gas-phase dissociative electron attachment e⁻ + AsMe2(tBu) → AsMe2 + tBu⁻ | B2GP-PLYP-D3(BJ)//ωB97X-D3(BJ) (remark: not checked against measurements) | thermodynamic threshold (T = 0 K) 2.57 eV
CF₃CHO* → CF₃CO* + H* on Rh(100) | RPBE//rev-vdW-DF2 (remark: not checked against measurements) | reaction energy with each species adsorbed separately -0.62 eV
amorphous In-Ga-Zn oxide (In:Ga:Zn = 1:3:6), Zn atom (neighbours O at 1.96, 1.98, 2.07 and 2.24 Å; H at 1.68 Å; nearest metal Zn at 2.74 Å; 1.68 Å from the defect) at two interstitial H from a split H2 (charge 0; as one H on metal and a hydroxyl; the metals nearest to either H are Zn at 1.7 Å, Zn at 1.8 Å, Ga at 2.3 Å, Zn at 2.5 Å and In at 2.7 Å) | LAK on r2SCAN geometries (remark: such values missed their lab check; a learned potential made the glass) | electric quadrupole interaction constant C_Q(⁶⁷Zn) 12.2 MHz | electric-field-gradient (EFG) asymmetry η 0.83
[Hf(C₂H₅O₂)(OH)₅]2- in aqueous media, octahedral, singlet, ligand bound by 1 alcohol O, protonated at alcohol O; ligand, in any protonation state: ethylene glycol | ωB97M-V/SMD//B3LYP-D4 with no outer waters | IAO charge on Hf 1.59 e | intrinsic atomic orbital charge on the ethylene glycol ligand -0.63 e | mean q_IAO per OH ligand -0.59 e | partial charge on the most positive H atom from intrinsic atomic orbital analysis 0.375 e
the gas-phase protolysis Nb((CH3)3CN)(N(CH3)2)3 + CH3CH(CH3)OH → Nb(CH3CH(CH3)O)((CH3)3CN)(N(CH3)2)2 + HN(CH3)2 | ωB97M-V//ωB97X-D3(BJ) | transmission coefficient κ (Eckart tunneling, highest TS, 100 °C) 1 | transmission coefficient κ (Eckart tunneling, highest TS, 200 °C) 1 | transmission coefficient κ (Eckart tunneling, highest TS, 300 °C) 1 | transmission coefficient κ (Eckart tunneling, highest TS, 400 °C) 1
CH₃CH(CH₃)NC(CH₃)N on Al/Ni-terminated NiAl(110) with 12.8 preadsorbed Al atoms/nm², supercell area of 0.94 nm² | r2SCAN+rVV10//rev-vdW-DF2 (remark: the same calculation in rev-vdW-DF2 missed its lab check on clean surfaces; the surface itself rearranges) | formation energy E_f with respect to gaseous CH₄, NH₃ and H₂ 3.26 eV | shift in adsorption energy vs. the clean surface (positive if weaker) -0.74 eV
germanium, fluorine in an interstitial position complexed with a germanium vacancy, expt. lattice, Q = -3 | r2SCAN (remark: such values missed their lab check; one k-point can split like atoms by about 0.3 eV) | germanium 2p initial-state chemical shift in binding energy, referenced to the perfect lattice and averaged over the 2 atoms in the lower-valued of 2 distinct sets lying 2.3 Å from the centre of the defect -1.14 eV | initial-state Ge 2p core-level shift (CLS, binding-energy scale) from pristine bulk for one atom in the shell 2.3 Å from the defect center, higher in value of the shell's 2 site classes -1.05 eV | initial-state chemical shift of the germanium 2p binding energy for one atom 2.4 Å from the centre of the defect, referenced to the perfect lattice -0.30 eV | initial-state chemical shift of the germanium 2p binding energy for one atom 3.6 Å from the centre of the defect, referenced to the perfect lattice -0.57 eV | germanium 2p initial-state chemical shift in binding energy, referenced to the perfect lattice and averaged over the 2 atoms in the lower-valued of 2 distinct sets lying 3.7 Å from the centre of the defect -0.62 eV | initial-state Ge 2p core-level binding energy shift relative to the pristine crystal, averaged over 2 atoms at 3.7 Å from the defect center (higher value of 2 inequivalent site types at that distance) -0.49 eV
diffusion of the interstitial O along the coincidence interface of RuAl(110) with N-terminated TiN(111), commensurate 13:21 interface supercell, rotated 11.3°, TiN strained 1.7%/-1.2% | RPBE (remark: the same calculation in r2SCAN missed its lab check; an idealized interface; metastable, as the host can rebuild around the defect) | migration activation energy Ea,m parallel to [001] 1.52 eV | migration activation energy Ea,m parallel to [11̄0] 1.52 eV | excess migration barrier over bulk for the easiest direction 0.26 eV | migration barrier in the easiest direction minus the bulk's, plus the segregation energy -0.37 eV
Al₂O₃ on a 4H-SiC(0001) substrate, Al atom (bonded to 3 O at 1.81 to 1.90 Å, 1 C at 2.01 Å and 1 F at 2.15 Å; bonded to the added F; 1.0 Å into the amorphous Al2O3 from the interface at the C face (000-1) of 4H-SiC) at a C dangling bond (backed by three Si) with added F (charge 0; 0.4 Å into the 4H-SiC from the interface at the C face (000-1) of 4H-SiC) in a stack | PBEsol ΔSCF on HSE06 geometries (remark: atoms' shifts narrowly missed their lab check; one small model of the interface; includes a wider rearrangement of the stack; the frozen core made Al's shifts 12% off in test molecules) | Al 2p XPS peak shift toward higher binding energy from the average position inside the amorphous Al₂O₃ before the defect is introduced -0.07 eV | Al 2p binding energy shift due to initial-state effects, relative to the line averaged over the interior of the amorphous Al₂O₃ before the defect is introduced 0.48 eV | total minus initial-state Al 2p BE shift, both measured from the mean line inside the amorphous Al₂O₃ with the defect absent -0.55 eV
a-InGaZnO (In:Ga:Zn = 2:1:2), O atom (bonded to 3 In and 1 Ga at 1.87 to 2.35 Å), undefected host, quenched structure no. 6 | LAK on r2SCAN geometries (remark: such values missed their lab check; a learned potential made the glass) | ¹⁷O quadrupole coupling constant (C_Q) -4.26 MHz
the reaction Sc(N(CH3)2)3(g) + 1/2 Si2H6(g) → ScSi(s) + 3 CH3NCH2(g) + 3 H2(g) | r2SCAN+rVV10//rev-vdW-DF2 (remark: this method missed its lab check, putting depositions too far uphill) | electronic energy of reaction 2.92 eV | reaction Gibbs energy at 200 °C with all gaseous species at partial pressures of 1 bar -0.36 eV | reaction Gibbs energy at 300 °C with all gaseous species at partial pressures of 1 bar -0.93 eV | reaction Gibbs energy at 400 °C with all gaseous species at partial pressures of 1 bar -1.51 eV
Si₃N₄/Al₀.₂₅Ga₀.₇₅N (polar faces), Si atom (bonded to 2 N at 1.81 to 1.84 Å and 2 Si at 2.25 to 2.31 Å; 1.1 Å from the defect's centre; 3.7 Å into the amorphous Si3N4 from the interface at the N face (000-1) of Al0.25Ga0.75N) at an N vacancy (charge 0; spin moment 1 μB; 3.7 Å into the amorphous Si3N4 from the interface at the N face (000-1) of Al0.25Ga0.75N) in a stack | PBEsol ΔSCF on HSE06 geometries (remark: atoms' shifts narrowly missed their lab check; one small model of the interface; the carrier is trapped on other atoms nearby; the frozen core made Si's shifts 12% too large in test molecules) | contribution of initial-state effects to the silicon 2p XPS shift compared with the same atom without the defect -1.01 eV | core-hole screening contribution to the Si 2p shift with respect to the same atom in the absence of the defect -0.34 eV